DFT results

* ZrNiSi2 (zirconium nickel silicide) (P4mm): r²SCAN atomic volume 15 Å^3/atom
* Cd4Zn4S7Se (P3m1), on the lattice of Mg4Zn4S7Se: r²SCAN+SOC computed direct band gap 1.293 eV
* BiNbO4 (C2): GGA-PBEsol optical absorption threshold at 10 per micron 3.470 eV, reflectance R at λ = 589 nm 20.18 %, real refractive index (589 nm) 2.631, extinction coefficient k at 589 nm 0.000, real refractive index (193 nm) 1.999, extinction coefficient k at 193 nm 1.681
* TiS (titanium(II) sulfide) (P63/mmc), sheared by +3% between the [11-20] and [1-100] axes: GGA-PBEsol (remark: without LO-TO splitting) ω_max(Γ) 362 cm⁻¹
* LaYV2O8 (I-4m2): r²SCAN+D3(BJ) relative permittivity ε_r (electronic contribution, averaged over directions) 3.968, directionally averaged long-wavelength refractive index 1.992, optical anisotropy Δn (n_e − n_o) 0.193
* NaK2IBr2 (Immm): GGA-PBEsol relative permittivity ε_r (electronic contribution, averaged over directions) 2.881, directionally averaged long-wavelength refractive index 1.697
* Nb8Ni3Ru (C2/m), -3% biaxial strain in the (001) plane: PET-OMAD-S (machine-learned potential) atomic volume 15 Å^3/atom
* CaYIrRh3 intermetallic (R3m), sheared by +2.4% between the [0001] and [1-100] axes: GGA-PBEsol computed band-gap energy 0.0 eV
* In2Al5P4As3 (R3m): DFT-LDA ΔE_f -0.4 eV atom⁻¹
* HgRb2Br3Cl (Cm): GGA-PBEsol ΔE_f -1.3 eV atom⁻¹
* CrFe2I6 (chromium iron iodide) (C2/m): r²SCAN+rVV10 (remark: without LO-TO splitting) ω_max(Γ) 244 cm⁻¹
* TaWMo2P4 (tantalum tungsten molybdenum phosphide) (Fmm2): HSE density of electronic states g(E) within roughly 0.2 eV on either side of the Fermi level 0.313 states/eV per atom
* Ca2PF (Pmmn): HSE computed band-gap energy 1.9 eV
* Ca2AlTaO6 (calcium aluminum tantalum oxide) (R-3): HSE computed direct band gap 5.928 eV
* BaO4 (barium oxide) (C2/c): DFT-LDA ΔE_f -1.5 eV atom⁻¹
* Ga3NP2 (I-4m2), -1% uniaxial strain along [001]: GGA-PBEsol energy difference ΔE with respect to the unstrained lattice 0.616 meV atom⁻¹, uniaxial tensile stress (negative in compression) -0.994 GPa